Calculated properties

Calculations on gaseous Hf(OMe)4 (name: tetramethoxohafnium) with binary-encounter-Bethe (BEB) theory on G0W0 levels//ωB97X-D3(BJ) (remark: not checked against measurements) yield an electron-impact ionization rate coefficient (Maxwellian electrons, kT = 2 eV) of 5.4e-16 m³/s, an electron-impact ionization rate coefficient (Maxwellian electrons, kT = 3 eV) of 4.5e-15 m³/s, an electron-impact ionization rate coefficient (Maxwellian electrons, kT = 5 eV) of 3e-14 m³/s and an electron-impact ionization rate coefficient (Maxwellian electrons, kT = 10 eV) of 1.6e-13 m³/s.
Calculations on gaseous OSiMe3 (name: trimethylsiloxyl radical) with binary-encounter-Bethe (BEB) theory on G0W0 levels//ωB97X-D3(BJ) (remark: not checked against measurements) yield an electron-impact ionization rate coefficient (Maxwellian electrons, kT = 2 eV) of 1.9e-16 m³/s, an electron-impact ionization rate coefficient (Maxwellian electrons, kT = 3 eV) of 2e-15 m³/s, an electron-impact ionization rate coefficient (Maxwellian electrons, kT = 5 eV) of 1.5e-14 m³/s and an electron-impact ionization rate coefficient (Maxwellian electrons, kT = 10 eV) of 9e-14 m³/s.